SeSn2Te3 [Pm]
functional: PW91
remark: doubtful
average DOS within approximately ±0.2 eV of the Fermi level: 0.199 states/eV per atom

AgMg [R-3m], -4.5% biaxial strain in the (0001) plane, other dimensions held
functional: PBEsol+SOC
average DOS within approximately ±0.2 eV of the Fermi level: 0.310 states/eV per atom
Fermi velocity averaged over the Fermi surface: 10.39 10⁵ m/s

AsPTa2 [Imm2], +4.5% shear strain between [010] and [100]
functional: DFT (r2SCAN)
average DOS within approximately ±0.2 eV of the Fermi level: 0.126 states/eV per atom

Au3CuSn4 [C2/m], -1% biaxial strain in the (001) plane
functional: optB88-vdW
average DOS within approximately ±0.2 eV of the Fermi level: 0.355 states/eV per atom
ΔE vs. the undeformed cell: 1.221 meV per atom
average in-plane stress (tensile positive): -0.898 GPa

InNi2Zr2 [P4/mbm]
functional: DFT (PBE)
average DOS within approximately ±0.2 eV of the Fermi level: 0.664 states/eV per atom

tungsten(II) oxide [Pm-3m]
functional: WC
average DOS within approximately ±0.2 eV of the Fermi level: 0.793 states/eV per atom

CSi3 [P-4m2]
functional: BLYP
average DOS within approximately ±0.2 eV of the Fermi level: 0.107 states/eV per atom

AgAsClLi [Pmmn]
functional: DFT (PBEsol)
remark: doubtful: the k-mesh, or the interpolation on it, may be too coarse
average DOS within approximately ±0.2 eV of the Fermi level: 0.220 states/eV per atom